Relaxed structures from a DFT study of interstitial N near the interface of amorphous Al2O3 on amorphous InGaZn4O7

They can include metastable forms and reference structures, such as a clean host or a free molecule. Learned potentials proposed many of the starting structures, and made any amorphous part.

A periodic cell (Al52Ga11In11NO155Zn44, charge +1, net moment 2 μB), relaxed in r2SCAN:
274
Lattice="11 0 0 0 11 0 0 0 25.5228" pbc="T T T"
Al 3.628 1.361 0.057
Zn 3.579 4.408 0.053
Zn 0.562 1.342 0.219
O 5.536 3.916 0.171
O 8.559 7.748 0.169
Al 10.686 4.586 0.364
Zn 2.241 6.983 0.397
Zn 10.512 7.906 0.448
Zn 5.091 8.639 0.389
Ga 6.648 0.499 0.522
O 6.999 9.727 0.588
In 7.557 5.81 0.665
O 3.21 8.85 0.797
Zn 8.625 2.304 1.426
O 2.996 5.606 1.446
O 6.016 7.196 1.431
O 3.964 1.879 1.714
O 10.429 1.559 1.843
O 6.881 1.368 2.126
O 7.77 3.985 2.069
O 0.882 7.604 2.09
In 7.752 8.449 2.127
O 10.856 4.478 2.154
In 5.712 3.198 2.278
Zn 4.468 6.521 2.388
Zn 1.363 5.7 2.593
O 8.71 6.604 2.568
Zn 2.369 8.9 2.643
Zn 10.728 10.897 2.808
O 9.549 9.364 2.962
O 1.682 10.683 3.049
Ga 3.061 0.955 3.06
Zn 0.343 2.777 3.175
O 4.885 4.88 3.326
Zn 10.491 7.679 3.524
In 8.958 4.82 3.642
O 3.807 7.909 3.627
O 6.963 9.581 3.663
O 2.17 2.432 3.817
O 4.418 10.981 3.821
Zn 6.329 0.617 3.85
O 5.487 2.51 4.395
Zn 5.267 8.966 4.446
O 1.965 5.46 4.454
Ga 8.663 10.012 4.613
O 10.213 3.366 4.717
In 3.448 3.844 4.664
O 10.301 0.163 4.803
Zn 5.752 5.763 4.833
O 0.947 8.377 4.838
O 9.971 6.31 5.048
Zn 2.624 7.294 5.08
Zn 1.05 10.325 5.21
O 7.577 5.02 5.275
O 7.683 0.44 5.357
O 6.371 7.392 5.574
Zn 4.329 0.556 5.689
In 0.393 4.824 5.754
O 8.936 8.645 5.823
Zn 9.448 1.581 5.907
Ga 8.145 6.862 5.918
O 4.662 4.67 6.097
O 2.474 0.261 6.177
In 6.47 3.253 6.177
O 5.058 9.768 6.216
In 10.783 7.951 6.59
O 1.853 3.583 6.668
O 3.288 7.72 6.835
Zn 6.661 10.796 6.905
O 5.43 1.467 7.049
Zn 1.533 1.661 6.991
O 8.223 2.48 7.136
Zn 5.379 8.15 7.238
O 0.602 6.165 7.437
O 0.819 9.499 7.447
Zn 2.882 9.61 7.381
O 10.734 1.494 7.593
O 8.751 6.87 7.741
Zn 4.701 5.128 7.974
O 6.264 4.038 8.219
Zn 2.37 6.805 8.227
O 6.779 9.615 8.425
Zn 9.714 2.871 8.532
Ga 1.99 3.838 8.522
O 5.612 6.764 8.54
Zn 4.248 1.183 8.557
Zn 0.079 10.839 8.611
Zn 7.001 2.331 8.765
Zn 7.316 5.624 8.849
O 2.605 2.142 8.928
Zn 10.254 5.722 8.923
O 3.874 10.303 8.929
O 3.138 5.12 9.136
In 8.371 8.501 9.14
O 0.416 4.004 9.426
O 8.81 4.47 9.351
O 9.55 10.131 9.68
O 5.692 1.392 9.929
O 2.401 7.716 9.87
O 8.57 2.036 10.057
Zn 5.724 10.235 10.06
O 10.441 7.131 10.245
O 1.185 10.971 10.237
O 7.544 7.082 10.423
Zn 5.543 7.307 10.387
In 2.858 9.618 10.683
Ga 8.591 0.368 10.806
In 2.146 1.702 10.973
Ga 1.084 7.263 11.03
Ga 8.432 3.673 11.094
Zn 3.502 5.125 11.159
O 4.78 8.869 11.255
O 7.208 10.354 11.334
Ga 5.438 2.466 11.377
O 6.615 3.902 11.357
Zn 0.402 4.394 11.368
Zn 10.807 9.976 11.377
O 3.752 3.215 11.645
Zn 8.986 6.934 11.73
O 3.424 0.318 11.872
O 9.608 4.93 11.856
O 4.948 6.159 11.913
O 1.709 5.763 12.037
O 1.183 8.8 12.032
O 9.813 0.409 12.173
O 0.758 2.67 12.194
O 9.399 8.611 12.675
Zn 6.451 5.293 12.779
O 8.467 2.602 12.855
Zn 4.733 7.867 12.964
Zn 7.746 9.568 13.007
O 5.646 1.572 13.092
Ga 10.195 1.967 13.123
Al 4.121 0.546 13.441
O 7.978 6.205 13.628
Zn 0.021 8.56 13.682
Zn 9.633 5.253 13.807
O 2.918 7.589 13.823
Zn 4.301 3.322 13.902
Al 1.976 6.078 13.914
Ga 7.133 2.295 14.073
Zn 1.592 2.634 14.139
O 6.372 8.362 14.093
O 6.229 3.966 14.33
O 2.7 4.451 14.277
O 0.24 6.63 14.273
O 0.2 1.244 14.44
O 3.269 1.712 14.37
O 10.502 3.708 14.403
O 4.221 9.989 14.356
O 7.207 10.693 14.576
N 4.711 6.201 14.713
O 1.219 9.623 14.834
Al 2.837 8.942 14.938
Al 7.551 7.293 14.975
Al 5.806 9.783 15.239
Al 0.338 10.974 15.562
O 7.839 1.888 15.758
O 4.407 5.783 15.907
O 9.006 7.768 15.89
O 9.693 10.378 15.945
Al 8.131 0.175 15.973
Al 10.721 3.71 16.116
Al 6.091 4.613 16.054
O 1.92 6.04 16.062
Al 0.247 6.683 16.09
O 4.611 3.368 16.204
Al 2.861 4.361 16.157
O 6.774 6.318 16.218
O 1.463 3.206 16.269
O 5.339 0.188 16.548
O 10.181 5.38 16.636
O 3.156 8.398 16.591
O 6.392 8.914 16.685
O 7.534 4.121 16.993
Al 9.705 8.932 16.978
O 0.897 0.475 17.075
Al 4.828 1.818 17.084
O 0.325 8.191 17.068
O 9.883 2.793 17.293
Al 3.365 6.556 17.428
Al 1.582 1.948 17.558
Al 7.989 2.459 17.553
Al 8.632 5.367 17.595
O 7.74 0.074 17.731
Al 6.405 7.453 17.778
Al 1.888 8.716 17.848
O 3.28 1.544 17.918
O 3.092 4.768 17.889
Al 6.08 10.271 17.984
O 6.165 2.366 18.175
O 4.97 6.545 18.35
O 7.769 6.59 18.551
O 2.354 7.248 18.657
O 9.463 9.442 18.669
O 1.115 2.949 18.931
O 2.243 10.07 18.865
O 5.934 8.816 19.05
Al 10.207 3.071 19.148
O 9.211 4.595 19.141
O 8.767 1.922 19.162
O 5.108 0.162 19.337
Al 8.948 0.155 19.271
Al 3.349 0.386 19.277
Al 2.524 4.207 19.476
Al 5.75 3.103 19.712
O 6.448 4.71 20.024
Al 5.178 5.948 20.031
O 3.945 3.111 20.076
O 1.137 5.299 20.071
Al 9.99 8.534 20.078
Al 8.174 5.636 20.173
O 0.715 8.442 20.161
O 10.678 0.268 20.264
Al 1.996 6.984 20.364
Al 1.19 10.167 20.448
O 9.305 7.028 20.464
O 3.564 5.587 20.606
Al 5.024 8.659 20.572
O 7.752 10.792 20.566
O 2.448 0.458 20.808
Al 6.114 0.361 20.901
O 10.556 3.024 20.965
O 3.293 8.351 20.988
O 5.907 2.091 21.146
O 5.846 7.163 21.155
Al 0.59 4.363 21.437
Al 10.754 1.425 21.7
O 9.533 9.207 21.665
O 5.288 9.991 21.668
Al 4.245 2.651 21.843
O 2.215 3.761 22.047
O 8.383 5.554 22.032
O 1.833 6.642 22.151
Al 9.032 7.306 22.2
Al 8.4 10.483 22.245
O 0.946 10.101 22.373
O 9.235 1.126 22.534
Al 3.295 5.344 22.51
Al 2.357 0.34 22.607
O 3.973 1.162 22.774
O 4.725 4.101 22.802
Al 2.978 8.082 22.767
O 6.83 0.337 22.983
O 1.074 1.634 22.962
O 10.8 4.814 22.974
O 7.626 7.96 22.989
O 4.217 6.837 23.146
Al 5.977 7.226 23.072
O 10.441 7.5 23.283
O 7.559 3.386 23.397
Al 8.966 4.583 23.351
Al 10.614 9.322 23.392
Al 5.066 10.571 23.4
O 3.256 9.859 23.5
Al 7.9 1.667 23.559
Al 0.825 6.361 23.677
Al 1.659 3.277 23.794
O 8.956 9.952 23.914
Al 6.046 4.229 23.995
O 2.288 5.098 24.093
O 5.752 8.871 24.099
O 6.545 5.892 24.195
O 1.946 7.871 24.241
Al 7.694 8.886 24.564
O 3.046 2.751 24.764
Al 2.123 9.579 25.031
O 5.053 0.419 25.093
O 0.413 3.172 25.13
O 9.079 4.733 25.134
O 0.299 9.544 25.1
O 8.016 1.477 25.283
O 0.345 6.152 25.44
O 2.182 0.333 25.516

A periodic cell (Al52Ga11In11NO155Zn44, charge +1, net moment 2 μB), relaxed in r2SCAN:
274
Lattice="11 0 0 0 11 0 0 0 25.5228" pbc="T T T"
Al 3.637 1.395 0.05
Zn 3.593 4.441 0.058
Zn 0.564 1.378 0.219
O 5.548 3.954 0.165
O 8.567 7.78 0.161
Al 10.687 4.617 0.351
Zn 2.235 7.018 0.405
Zn 5.092 8.669 0.367
Ga 6.646 0.519 0.512
Zn 10.514 7.937 0.46
O 6.99 9.745 0.58
In 7.557 5.82 0.665
O 3.214 8.888 0.785
Zn 8.631 2.31 1.433
O 2.996 5.63 1.443
O 6.008 7.215 1.401
O 3.968 1.891 1.708
O 10.428 1.556 1.829
O 6.886 1.369 2.123
O 7.758 3.982 2.057
O 10.855 4.488 2.139
O 0.889 7.613 2.069
In 7.748 8.451 2.12
In 5.709 3.195 2.286
Zn 4.487 6.515 2.381
O 8.695 6.592 2.543
Zn 1.366 5.698 2.595
Zn 2.379 8.897 2.65
Zn 10.724 10.894 2.805
O 9.548 9.345 2.967
O 1.684 10.683 3.025
Ga 3.066 0.951 3.053
Zn 0.346 2.785 3.16
O 4.887 4.87 3.332
Zn 10.501 7.662 3.503
In 8.949 4.811 3.629
O 3.806 7.889 3.623
O 6.967 9.544 3.683
Zn 6.356 0.571 3.822
O 2.166 2.423 3.81
O 4.435 10.947 3.768
O 5.452 2.463 4.413
Zn 5.247 8.958 4.44
O 1.941 5.444 4.461
Ga 8.682 9.975 4.634
O 10.195 3.345 4.701
In 3.433 3.845 4.672
O 10.308 0.133 4.801
Zn 5.751 5.761 4.84
O 0.976 8.363 4.794
O 9.956 6.317 5.04
Zn 2.637 7.254 5.079
Zn 1.085 10.324 5.186
O 7.571 4.997 5.272
O 7.682 0.402 5.356
Zn 4.382 0.615 5.62
O 6.38 7.382 5.594
Zn 9.45 1.593 5.846
In 0.361 4.813 5.775
Ga 8.156 6.837 5.932
O 8.94 8.634 5.892
O 2.525 0.305 6.112
O 4.677 4.65 6.103
In 6.47 3.24 6.16
O 4.98 9.742 6.217
In 10.827 7.957 6.551
O 1.861 3.619 6.698
O 3.315 7.639 6.844
Zn 1.56 1.695 6.909
Zn 6.646 10.708 6.871
O 5.476 1.414 7.067
O 8.225 2.453 7.118
Zn 5.396 8.079 7.245
Zn 2.994 9.599 7.24
O 0.913 9.506 7.347
O 10.759 1.508 7.533
O 0.553 6.176 7.481
O 8.671 6.756 7.775
Zn 4.672 5.063 7.986
O 6.225 3.942 8.246
Zn 2.355 6.774 8.233
O 6.753 9.487 8.37
Zn 4.225 1.127 8.518
Zn 9.714 2.845 8.476
Zn 0.096 10.826 8.45
Ga 1.966 3.824 8.562
O 5.606 6.686 8.587
Zn 6.962 2.19 8.676
Zn 7.29 5.528 8.786
O 2.612 2.119 8.914
O 3.874 10.236 8.897
Zn 10.235 5.699 8.963
O 3.13 5.102 9.18
In 8.3 8.357 9.174
O 8.796 4.395 9.326
O 0.413 3.999 9.504
O 9.56 10.021 9.528
O 5.706 1.248 9.892
O 2.217 7.673 9.883
O 8.596 1.912 10.05
Zn 5.658 10.085 9.975
O 1.175 10.928 10.114
O 10.294 7.036 10.424
O 7.521 6.975 10.538
Zn 5.547 7.127 10.465
Ga 8.544 0.192 10.627
In 2.836 9.517 10.596
In 2.129 1.644 10.929
Ga 8.392 3.575 10.986
Ga 0.987 7.159 11.106
Zn 10.867 9.904 11.102
Zn 3.462 5.042 11.193
O 4.735 8.727 11.225
O 7.228 10.101 11.181
Ga 5.399 2.31 11.334
O 6.612 3.707 11.412
Zn 0.336 4.296 11.483
O 3.733 3.109 11.61
O 3.313 0.167 11.802
O 9.497 4.743 11.918
Zn 8.887 6.707 11.902
O 0.613 2.458 12.126
O 1.679 5.686 12.072
O 4.921 6.013 12.052
O 0.98 8.729 12.068
O 9.629 10.987 12.159
Zn 6.316 4.993 12.891
Zn 7.69 9.581 12.942
O 5.577 1.293 12.95
Ga 10.171 1.548 12.955
O 8.548 2.448 13.016
Zn 4.787 7.813 12.988
Al 3.999 0.45 13.36
O 8.982 8.171 13.418
Zn 10.908 8.537 13.709
Zn 9.13 4.426 13.839
O 7.808 5.824 13.804
Zn 4.213 3.2 13.87
Al 2.038 6.083 13.926
O 3.058 7.547 13.857
Ga 7.1 1.817 14.021
O 6.389 8.408 14.112
O 3.08 1.649 14.173
Zn 1.427 2.652 14.169
O 6.234 3.485 14.345
O 2.791 4.487 14.271
O 0.424 6.782 14.359
O 4.208 9.99 14.374
O 0.011 1.202 14.488
O 10.8 3.928 14.464
O 7.189 10.856 14.56
Al 7.821 7.361 14.71
O 1.211 9.649 14.79
Al 2.82 8.927 14.926
Al 5.792 9.817 15.24
Al 0.27 10.913 15.585
O 7.927 1.887 15.852
O 4.391 5.973 15.91
O 9.602 10.222 15.933
N 5.665 5.661 15.977
Al 8.108 0.156 16.093
O 4.455 3.225 16.087
Al 6.202 3.865 16.145
O 2.045 6.038 16.131
Al 0.436 6.74 16.118
O 6.457 6.705 16.13
Al 10.951 3.915 16.171
Al 2.99 4.403 16.151
O 8.888 7.473 16.204
O 1.601 3.222 16.287
O 5.341 0.262 16.539
O 3.141 8.492 16.603
O 7.842 4.311 16.74
O 6.521 9.118 16.72
O 10.435 5.487 16.799
Al 9.662 8.835 17.045
O 0.801 0.479 17.091
Al 4.702 1.796 17.11
O 0.342 8.258 17.07
O 10.135 2.888 17.277
Al 8.343 2.681 17.433
Al 3.401 6.593 17.438
Al 8.774 5.665 17.485
Al 1.501 1.966 17.564
O 7.748 0.137 17.83
Al 6.372 7.67 17.849
O 3.193 1.532 17.934
O 6.115 2.752 17.887
O 3.222 4.781 17.925
Al 1.904 8.781 17.869
Al 6.099 10.421 18.014
O 4.961 6.731 18.407
O 7.706 6.677 18.502
O 2.342 7.283 18.647
O 9.467 9.488 18.683
O 2.276 10.114 18.907
O 1.16 3.002 18.96
O 9.208 4.694 19.05
O 8.852 2.035 19.066
O 5.888 8.99 19.072
Al 10.291 3.218 19.162
Al 8.984 0.246 19.266
O 5.155 0.414 19.286
Al 3.353 0.454 19.324
Al 2.553 4.249 19.476
Al 5.751 3.199 19.61
O 6.443 4.792 19.972
Al 5.173 6.026 20.028
O 3.966 3.136 20.052
O 1.141 5.344 20.056
Al 8.156 5.69 20.109
Al 9.995 8.599 20.093
O 0.718 8.492 20.17
O 10.69 0.337 20.267
Al 1.994 7.027 20.356
O 9.267 7.1 20.423
Al 1.198 10.215 20.475
O 3.573 5.626 20.609
Al 5.004 8.719 20.589
O 7.795 10.9 20.565
O 2.445 0.516 20.833
Al 6.165 0.472 20.922
O 10.56 3.11 20.971
O 3.287 8.397 20.994
O 5.985 2.215 21.068
O 5.853 7.24 21.147
Al 0.614 4.438 21.452
O 5.273 10.099 21.61
Al 10.773 1.502 21.7
O 9.537 9.265 21.667
Al 4.315 2.71 21.811
O 2.224 3.821 22.04
O 8.397 5.586 21.983
O 1.833 6.677 22.145
Al 9.03 7.335 22.179
Al 8.429 10.556 22.24
O 0.948 10.155 22.385
O 9.26 1.194 22.545
Al 3.304 5.385 22.512
Al 2.372 0.403 22.624
O 4.017 1.222 22.732
O 4.744 4.153 22.786
Al 2.977 8.121 22.77
O 6.833 0.419 22.927
O 1.093 1.696 22.953
O 10.802 4.876 22.973
O 7.639 7.986 22.988
O 4.224 6.883 23.137
Al 5.985 7.269 23.069
Al 8.964 4.636 23.331
O 10.444 7.544 23.256
O 7.562 3.436 23.385
Al 10.613 9.363 23.395
Al 5.069 10.626 23.374
O 3.266 9.909 23.484
Al 7.912 1.726 23.559
Al 0.824 6.406 23.676
Al 1.683 3.324 23.794
O 8.948 10.006 23.909
Al 6.052 4.272 23.994
O 2.303 5.141 24.093
O 5.758 8.93 24.061
O 6.555 5.933 24.178
O 1.949 7.912 24.236
Al 7.705 8.916 24.558
O 3.075 2.787 24.747
Al 2.123 9.616 25.027
O 5.061 0.462 25.065
O 0.432 3.21 25.119
O 9.082 4.766 25.115
O 0.297 9.576 25.099
O 8.006 1.507 25.275
O 0.343 6.186 25.427
O 2.186 0.378 25.469

A periodic cell (Al52Ga11In11NO155Zn44, net moment 1 μB), relaxed in r2SCAN:
274
Lattice="11 0 0 0 11 0 0 0 25.5228" pbc="T T T"
Al 3.625 1.356 0.048
Zn 3.577 4.406 0.046
Zn 0.551 1.331 0.187
O 5.529 3.908 0.178
O 8.555 7.746 0.173
Al 10.679 4.582 0.351
Zn 2.246 6.967 0.379
Zn 10.509 7.902 0.433
Zn 5.084 8.629 0.384
Ga 6.646 0.496 0.525
O 7.005 9.727 0.593
In 7.551 5.805 0.662
O 3.206 8.842 0.798
Zn 8.619 2.298 1.432
O 2.989 5.599 1.444
O 6.001 7.188 1.432
O 3.961 1.86 1.71
O 10.42 1.539 1.822
O 6.879 1.351 2.138
O 7.748 3.969 2.063
O 10.844 4.464 2.14
O 0.868 7.593 2.085
In 7.735 8.436 2.123
In 5.695 3.18 2.284
Zn 4.461 6.502 2.392
Zn 1.348 5.689 2.575
O 8.682 6.582 2.558
Zn 2.362 8.875 2.634
Zn 10.704 10.874 2.778
Ga 3.049 0.93 3.047
O 9.529 9.339 2.955
O 1.664 10.659 3.03
Zn 0.323 2.761 3.154
O 4.854 4.856 3.334
Zn 10.469 7.649 3.508
In 8.922 4.801 3.636
O 3.792 7.887 3.63
O 6.942 9.549 3.671
O 2.148 2.407 3.786
O 4.4 10.954 3.816
Zn 6.309 0.592 3.855
O 5.474 2.482 4.388
O 1.936 5.447 4.44
Zn 5.255 8.926 4.469
Ga 8.643 9.986 4.609
O 10.175 3.341 4.686
In 3.399 3.819 4.67
O 10.276 0.136 4.778
Zn 5.711 5.736 4.847
O 0.92 8.345 4.826
O 9.933 6.288 5.026
Zn 2.604 7.272 5.079
Zn 1.034 10.293 5.151
O 7.541 4.999 5.269
O 7.659 0.401 5.371
O 6.328 7.359 5.607
Zn 4.308 0.516 5.691
In 0.35 4.804 5.725
O 8.905 8.615 5.818
Zn 9.419 1.547 5.895
Ga 8.109 6.832 5.923
O 2.45 0.192 6.131
O 4.627 4.631 6.098
In 6.436 3.219 6.172
O 5.033 9.731 6.229
O 1.801 3.525 6.582
In 10.753 7.938 6.574
O 3.271 7.691 6.832
Zn 6.631 10.751 6.923
O 5.402 1.428 7.044
Zn 1.497 1.58 6.955
O 8.202 2.469 7.118
Zn 5.362 8.119 7.292
O 0.546 6.144 7.402
Zn 2.862 9.584 7.382
O 0.802 9.457 7.458
O 10.69 1.443 7.555
O 8.698 6.832 7.736
Zn 4.668 5.083 7.98
O 6.236 4.004 8.211
Zn 2.3 6.789 8.197
Ga 1.928 3.74 8.443
O 6.749 9.531 8.423
Zn 9.709 2.843 8.512
Zn 4.23 1.166 8.584
O 5.552 6.707 8.607
Zn 0.046 10.807 8.602
Zn 7.002 2.3 8.748
O 2.499 2.018 8.783
Zn 7.284 5.583 8.866
Zn 10.212 5.708 8.907
O 3.863 10.261 8.941
O 3.032 5.073 9.014
In 8.387 8.466 9.158
O 8.788 4.438 9.334
O 0.366 3.971 9.356
O 9.51 10.136 9.663
O 5.717 1.357 9.905
O 2.349 7.658 9.861
O 8.569 2.007 10.047
Zn 5.693 10.21 10.065
O 10.363 7.177 10.181
O 1.144 10.903 10.227
O 7.543 7.05 10.433
Zn 5.594 7.303 10.432
In 2.832 9.549 10.69
Ga 8.546 0.344 10.803
In 2.11 1.616 10.938
Zn 3.176 5.011 10.988
Ga 1 7.253 11.019
Ga 8.436 3.631 11.077
O 3.641 3.059 11.212
Ga 5.404 2.499 11.323
O 6.625 3.918 11.335
Zn 0.336 4.356 11.328
O 4.754 8.781 11.267
O 7.192 10.279 11.319
Zn 10.768 9.974 11.404
O 3.433 0.237 11.836
O 9.556 4.942 11.846
Zn 8.975 6.968 11.76
O 1.544 5.76 12.007
O 1.178 8.784 12.022
O 0.682 2.631 12.096
O 9.735 0.395 12.201
O 5.414 6.249 12.293
N 4.451 5.266 12.381
O 9.436 8.669 12.646
O 8.461 2.633 12.888
Zn 6.899 5.124 12.923
O 5.711 1.585 13.002
Zn 7.803 9.649 13.048
Ga 10.187 1.967 13.121
Zn 4.817 8.036 13.081
Al 4.161 0.632 13.365
O 8.186 6.314 13.7
Zn 0.046 8.609 13.695
Zn 4.316 3.655 13.756
Zn 9.834 5.326 13.799
O 3.065 7.599 13.872
O 3.329 1.933 14.091
Ga 7.105 2.316 14.118
Zn 1.586 2.725 14.127
Al 2.044 6.155 14.097
O 6.437 8.422 14.143
O 2.601 4.489 14.292
O 0.281 6.724 14.296
O 4.267 10.078 14.333
O 0.266 1.244 14.375
O 10.563 3.718 14.409
O 6.297 4.014 14.4
O 7.24 10.758 14.605
O 1.266 9.66 14.818
Al 2.895 8.996 14.943
Al 7.627 7.37 15.027
Al 5.827 9.854 15.28
Al 0.393 0.023 15.551
O 7.845 1.927 15.803
O 9.084 7.859 15.922
Al 8.165 0.225 16.017
O 4.365 5.695 15.986
O 9.742 10.456 15.968
Al 10.787 3.788 16.131
Al 5.92 4.767 16.071
O 1.898 6.125 16.076
Al 0.235 6.763 16.127
O 4.609 3.277 16.174
Al 3.023 4.39 16.154
O 6.821 6.402 16.225
O 1.514 3.263 16.29
O 5.359 0.203 16.574
O 10.158 5.444 16.616
O 3.235 8.521 16.588
O 6.408 8.947 16.705
O 7.424 4.196 17.026
Al 9.771 9.02 17.015
O 0.949 0.545 17.054
Al 4.86 1.829 17.118
O 0.376 8.264 17.104
O 9.88 2.889 17.275
Al 3.483 6.483 17.379
Al 1.633 2.011 17.559
Al 7.982 2.573 17.551
Al 8.584 5.407 17.56
O 7.763 0.034 17.756
Al 6.419 7.475 17.785
Al 1.983 8.712 17.834
O 3.081 4.728 17.943
O 3.309 1.556 17.955
Al 6.101 10.273 18.001
O 6.19 2.355 18.225
O 5.023 6.562 18.413
O 7.787 6.631 18.577
O 2.452 7.243 18.629
O 9.508 9.472 18.708
O 2.24 10.077 18.875
O 1.111 2.942 18.963
O 8.797 1.935 19.127
Al 10.214 3.102 19.129
O 9.198 4.613 19.117
O 5.972 8.834 19.078
Al 8.956 0.173 19.272
Al 3.354 0.384 19.284
O 5.112 0.158 19.353
Al 2.525 4.197 19.502
Al 5.76 3.112 19.739
O 3.957 3.108 20.123
O 6.463 4.711 20.066
O 1.144 5.318 20.07
Al 5.195 5.949 20.061
Al 10.024 8.53 20.093
Al 8.185 5.652 20.161
O 0.747 8.433 20.181
O 10.695 0.283 20.291
Al 2.035 6.986 20.334
Al 1.203 10.169 20.448
O 9.342 7.023 20.483
O 3.579 5.589 20.639
Al 5.043 8.659 20.577
O 7.771 10.819 20.582
O 2.467 0.45 20.826
Al 6.122 0.358 20.891
O 10.532 3.058 20.971
O 3.317 8.354 20.995
O 5.926 2.085 21.173
O 5.857 7.169 21.187
Al 0.576 4.394 21.433
Al 10.752 1.457 21.694
O 9.544 9.211 21.675
O 5.308 9.993 21.679
Al 4.275 2.636 21.863
O 8.376 5.566 22.036
O 2.187 3.781 22.054
O 1.838 6.65 22.149
Al 9.036 7.31 22.207
Al 8.416 10.496 22.254
O 0.968 10.084 22.392
Al 3.29 5.348 22.512
Al 2.361 0.334 22.614
O 9.244 1.143 22.551
O 3.977 1.159 22.802
O 4.715 4.093 22.827
Al 2.978 8.08 22.763
O 6.843 0.331 23.013
O 1.076 1.632 22.961
O 10.791 4.835 22.978
O 7.634 7.96 23.005
Al 5.979 7.228 23.08
O 4.216 6.838 23.169
Al 8.96 4.59 23.345
O 10.439 7.506 23.3
O 7.555 3.39 23.403
Al 10.622 9.325 23.392
Al 5.076 10.568 23.405
O 3.269 9.851 23.51
Al 7.9 1.673 23.567
Al 0.824 6.366 23.67
Al 1.652 3.28 23.785
O 8.968 9.957 23.924
Al 6.044 4.228 24.004
O 2.286 5.103 24.102
O 5.759 8.87 24.109
O 6.54 5.891 24.207
O 1.941 7.873 24.241
Al 7.7 8.892 24.566
O 3.029 2.75 24.773
Al 2.125 9.574 25.027
O 5.053 0.413 25.102
O 0.398 3.166 25.114
O 9.072 4.733 25.131
O 0.3 9.547 25.111
O 8.009 1.484 25.292
O 0.343 6.147 25.437
O 2.181 0.328 25.51
